First-principles data

According to ωB97M-V//r2SCAN+rVV10, the reaction Hf* + 4 Cl* + SMe2(g) → Hf vacancy + HfCl4(SMe2)(g) at a top Hf atom (originally bonded to 4 O and 3 Cl) on m-HfO₂(1̄11) chlorinated to 9.2 Cl per nm² (surface unit cell of 1.31 nm²) (remark: not checked against measurements; includes the strain of a crowded layer; may include a rearrangement of the surface) has an overall reaction energy per atom removed of 0.95 eV.

According to r2SCAN on HSE06 geometries, the Ca-S pair (Ca(Al)–S(N)) in w-aluminum nitride (charge +1, spin 1/2, about Cs symmetry, nucleus: Al with 4 N at 1.87 to 1.90 Å, 4.51 Å from the atom with the most spin, mean of 2 alike) (remark: the isotropic part lacks core polarization) has an isotropic ²⁷Al hyperfine coupling a of 1.52 MHz and an axial ²⁷Al hyperfine coupling b (A∥ = a + 2b) of 1.79 MHz.

According to r2SCAN+rVV10, the reaction In* + 3 F* + 3 CF3COOH(g) → In vacancy + In(CF3COO)3(g) + 3 HF(g) at a top In atom (originally bonded to 6 F) on (011̄2) surface of InF₃ (surface unit cell of 1.17 nm²) (remark: this method missed its lab check on which materials etch) has an overall reaction energy per atom removed of 3.68 eV.

According to r2SCAN ΔSCF on r2SCAN+rVV10 geometries, a C atom (bonded to N and 3 C; C-N 1.51 Å, C-C 1.52 to 1.53 Å) of intact adsorbed SiH2(NHtBu)2 on β-Si₃N₄ (0001) surface without adsorbates (surface coverage 0.67 nm⁻²) (remark: its lab check passed, but had no case like this; the surface is metastable, as it has a lower form; partly dissociated, with a bond stretched by over 18%; at best metastable, as a reacted form is lower) has a core-level C 1s binding energy (from the vacuum level of the adsorbate-free surface, calibrated to one measured line) of 291.63 eV.

At the DFT-HSE06 level, Ge at the Zn position in zinc telluride (F4̄3m) (total spin moment of 1 μB in the +1 charge state and 0 μB in the 0 charge state) (remark: such values missed their lab check) shows an emission width at 0 K (electron capture at charge +1) of 0.16 eV and an emission width at 0 K (hole capture at charge 0) of 0.14 eV.

At the r2SCAN+rVV10 level, the band of the antisymmetric Si-Cl stretch of Cl bonded to Si (2 modes per cell) at the reacting site after the step SiHCl3(g) → SiCl3* + H* (at the two atoms of one dimer (bare Si and bare Ge)) on (2×1) reconstruction of clean Si(001) (2.4 nm² supercell) (remark: the product may have lower forms) shows a harmonic wavenumber of the band's lowest mode of 557 cm-1, a harmonic wavenumber of the band's highest mode of 582 cm-1, a harmonic wavenumber (as seen by a field normal to the surface) of 581 cm-1 and a harmonic wavenumber (as seen by a field parallel to the surface) of 565 cm-1.

At the DFT-HSE06 level, the In-Mn pair (In(Ga)–Mn(Ga)) in wurtzite gallium nitride (charge -1, spin 5/2, about Cs symmetry, nucleus: Ga with 4 N at 1.89 to 1.96 Å, 3.24 Å from the atom with the most spin, mean of 2 alike) (remark: the isotropic part lacks core polarization) shows an isotropic ⁶⁹Ga hyperfine coupling a of 10.1 MHz and an axial ⁶⁹Ga hyperfine coupling b (A∥ = a + 2b) of 0.59 MHz.

At the r2SCAN molecular dynamics level, the recoil ejection of Br from the surface of OH-terminated a-InGaZnO₄, reconstructed, with 1.7 Br/nm² substituted for OH (individual trajectory of bromine recoiling perpendicularly outward from 0.85 Å below the slab's highest atom, initial kinetic energy 5.108 eV, 1 Br–Ga bond to the surface, 0 K, 1.16 nm² cell) (remark: a learned potential made the glass) shows a magnetic moment within the Br's atomic spheres (at 14.8 fs) of 0.00 μB, a magnetic moment within the Br's atomic spheres (at 31.3 fs) of 0.00 μB, a magnetic moment within the Br's atomic spheres (at 49.3 fs) of 0.00 μB, a magnetic moment within the Br's atomic spheres (at 71.8 fs) of 0.00 μB, a magnetic moment within the Br's atomic spheres (at 98.8 fs) of 0.00 μB and a magnetic moment within the Br's atomic spheres (at 131.8 fs) of 0.37 μB.

According to rev-vdW-DF2, the band of the wag of CH2 bonded to two C (mixed with the wag of CH2 bonded to C and N; 2 modes per cell) at the reacting site after the step O-H* + SiMe3(NC4H8) → O-SiMe2(NC4H8)* + CH4 on a-SiO₂ with 4.1 surface OH sites per nm² (1.5 nm² supercell) (remark: not checked against measurements; one small patch, and a learned potential made the glass; the product may have lower forms) has an infrared intensity (per cell, field normal to the surface) of 1.3 km/mol.

At the DFT-r2SCAN level, a suspended (110)-oriented film, 1.21 nm in thickness, of rhodium (Fm3̄m) (9 atomic layers thick, top surface covered by an ordered nitrogen overlayer at 9.8 atoms nm⁻²) (remark: magnetic here, unlike the bulk, perhaps spuriously; functionals differ widely on its moments) shows a density of states at the Fermi level (per atom of the conductor) of 1.46 states/(eV atom).

According to DFT-r2SCAN, tantalum (Im3̄m) (under uniaxial compression along [100], all other stress components relaxed) has a shortest Ta-Ta distance (among the unstrained crystal's neighbours, at the first peak of stress) of 2.86 Å and a longest Ta-Ta distance (among the unstrained crystal's neighbours, at the first peak of stress) of 3.38 Å.

According to r2SCAN ΔSCF, an O atom (neighbours Zn at 1.84 Å (which has 3 O), Zn at 1.94 Å (4 O), Zn at 1.96 Å (4 O), Zn at 2.24 Å (4 O); 3.4 Å from the defect) at an O vacancy holding one H (charge +1; as H on metal; the missing O was bonded to 4 Zn; nearest metals Zn at 1.9 Å, Zn at 2.0 Å, Zn at 2.1 Å, Zn at 2.7 Å and Zn at 3.4 Å) in In-Zn-O in the amorphous phase (In:Zn at. ratio 1:3) (remark: not checked against measurements; a learned potential made the glass; without the cell's charged background, about 0.2 eV higher per unit of positive charge) has a core-level O 1s binding-energy shift (relative to its element's mean in the defect-free film) of 0.40 eV.

At the ωB97M-V//ωB97X-D3(BJ) level, the gas-phase dissociative electron attachment e⁻ + Se(NHMe)(NEtMe) → Se(NHMe) + NEtMe⁻ (remark: not checked against measurements) shows a thermochemical threshold energy at 0 K of 1.25 eV.

At the HSE06 (relaxed in HSE06) level, interstitial H in amorphous In-Sn-Zn oxide (In:Sn:Zn = 4:1:1) (150-atom sample no. 2) (remark: a learned potential made the glass; the activation energy is too high, to judge by measurements on In-Ga-Zn oxides) shows a long-range migration barrier from the deepest site (charge +1) of 1.19 eV.

At the harmonic transition-state theory on rev-vdW-DF2 level, the reaction of adsorbed MoI₄ with adsorbed Al to give adsorbed MoI₃ and adsorbed AlI on Mo(110) pre-covered with 14.3 Al atoms per nm² (1.12 nm² surface supercell) (remark: this method missed its lab check on clean surfaces' barriers; may be too fast, as any rise to the separated fragments isn't counted) shows a log10 of the forward rate constant in s⁻¹ (200 °C, per site at unit coverages) of 5.9, a log10 of the forward rate constant in s⁻¹ (300 °C, per site at unit coverages) of 7.0 and a log10 of the forward rate constant in s⁻¹ (400 °C, per site at unit coverages) of 7.9.

According to DFT-r2SCAN, Mn at the Ti position in anatase (titanium dioxide) (total spin moment of 2 μB in the +1 charge state and 3 μB in the 0 charge state) (remark: the same atoms are lower as another defect; the spin is unsure; may be a broken-symmetry spin state; from an extrapolated curve; such values missed their lab check) has a relaxation energy (charge +1, from the geometry of charge 0) of 0.70 eV and a Huang Rhys factor (charge +1, from the geometry of charge 0) of 16.

According to HSE06 on r2SCAN geometries, an O atom (bonded to 2 In and 2 Zn; 3.76 Å from the defect) at an O vacancy (charge 0; the missing O was bonded to 5 Zn; nearest metals Zn at 1.7 Å, Zn at 1.8 Å, Zn at 2.0 Å, Zn at 2.1 Å and Zn at 2.5 Å) in amorphous In-Zn oxide (In:Zn = 1:2) (remark: such values missed their lab check; a learned potential made the glass; it may ionize in a larger cell) has a quadrupole coupling C_Q of ¹⁷O of 2.27 MHz.

According to DFT-r2SCAN, the (10-10) surface of Pd2Al3 (P-3m1) (D513 structure, 18.2 Å slab, relaxed in the 1×1 cell, cut between atomic planes 1.22 Å apart, with Al outermost on one side and Pd and Al on the other, on the side cut with Pd and Al outermost, for the outermost Pd atom) has an outward displacement from the bulk site of -0.17 Å, a lateral displacement from the bulk site of 0.00 Å, a Bader charge of -1.92 e and a shortest Pd-Al distance of 2.43 Å.

According to RPBE//r2SCAN+rVV10, Ge(110), with one H on each top Ge atom, after adsorbing 4.4 HCl per nm² (1.36 nm² cell) (remark: a rebuilt layer, which a real surface needn't reach; r2SCAN+rVV10 missed its lab check on level shifts) has a shift of the vacuum level from the unmodified surface (against the potential deep in the slab) of 0.96 eV.

According to rev-vdW-DF2 on r2SCAN+rVV10 geometries, single H₂ on free-standing 1L 1H-MoS₂ (one molecule) with one Mo and all six of its S neighbours missing (remark: r2SCAN+rVV10 missed its lab check on the few such cases measured; the empty opening is metastable; the gas bonds to the opening on its way, and may stay there; the molecule splits and forms again on the way; the molecule can also react with the sheet; partly strain, at r2SCAN+rVV10's lattice constant) has an energy relative to the free gas (at the transition state for passing through) of 0.148 eV and a barrier to pass through the sheet from its physisorption well of 0.208 eV.

At the r2SCAN + Landauer transport level, O at the Σ5 (310)[001] symmetric tilt grain boundary in fcc Ir (interstitial, 1.07 solute atoms per nm²) (remark: this method missed its lab check on pure metals' clean boundaries; may not be converged) shows a specific resistance added to the clean boundary's of -0.041 fΩ m².

According to DFT-r2SCAN, polar orthorhombic (Pca21) HfO2 with N on 3.12% of the anion sites and compensating vacancies on 1.56% of the O sites ((111) film at +2% biaxial strain, Hf32O61N2 cell, lowest unconstrained path found for polarization reversal in 32 formula units) (remark: not checked against measurements) has a switching barrier of 33.8 meV per formula unit.

At the rev-vdW-DF2 level, SiH₂I adsorbed on (112)-oriented, Si-terminated tetragonal WSi₂ after prior adsorption of 12.9 O atoms/nm² (1.24 nm² surface supercell) (remark: this method missed its lab check on clean surfaces; the surface itself rearranges; an adsorbed state may be short-lived; may include a further rebuilding of the surface) shows a change in adsorption energy from the clean surface (positive if weaker) of 0.58 eV.

At the DFT-r2SCAN level, Ni₂Al₃ (P3̄m1) (D5_13, shear on the (101̄1) plane in the [1̄21̄0] direction, remaining stresses relaxed to zero) (remark: the indices depend on the axes' setting, which may be turned 180° about c from the usual one) shows a strain normal to the plane (at 1.4% shear strain) of 0.0 %, a strain normal to the plane (at 3.5% shear strain) of 0.0 %, a strain normal to the plane (at 7% shear strain) of 0.1 %, a strain normal to the plane (at 10.5% shear strain) of 0.1 %, a strain normal to the plane (at 14% shear strain) of 0.2 % and a strain normal to the plane (at 17.5% shear strain) of 0.3 %.